compound  system  functional  remark  result
reaction Al(CH<sub>3</sub>)<sub>2</sub>* + CoCl<sub>2</sub>* → Al(CH<sub>3</sub>)<sub>2</sub>Cl* + CoCl* on the Al/Co-terminated CoAl(110) surface  -  rev-vdW-DF2  this method missed its lab check; the saddle has no imaginary mode on a rigid slab; close to its periodic image, so may depend on the cell's size; a lower path, on which other bonds change too, may exist; the barrier may be too low, as DFT didn't follow the whole path  E<sub>act</sub> vs. separately adsorbed reactants 0.37 eV
electron-induced loss of a singly charged fluorine cation from gas-phase SiH<sub>2</sub>F leaving neutral SiH<sub>2</sub> and 2 free electrons  -  ωB97M-V//ωB97X-D3(BJ)  not checked against measurements  0 K thermochemical threshold energy 22.68 eV
the gas-phase dissociative ionization e⁻ + Rh(hfac)(C2H4) → Rh(C2H4)⁺ + hfac + 2 e⁻  hfac: hexafluoroacetylacetonato  r²SCAN-D4//ωB97X-D3(BJ)  not checked against measurements  0 K thermochemical threshold energy 11.13 eV
atomic Cl adsorbed on Ru/Si-terminated CsCl-type RuSi(110)  -  optB88-vdW//rev-vdW-DF2  the same calculation in rev-vdW-DF2 missed its lab check  adsorbate binding energy (negative = attractive) -2.99 eV; ΔE<sub>form</sub> (ref. HCl(g) and H<sub>2</sub>(g)) -0.78 eV